First-principles data

Compound & Symmetry & Method & Theoretical band gap [eV] \\
\hline
KAl$_{3}$Si$_{3}$O$_{10}$(OH)$_{2}$ & Cc & HSE06 & 6.7 \\
Mg$_{2}$CdTe$_{3}$ & Cc & HSE06 & 2.6 \\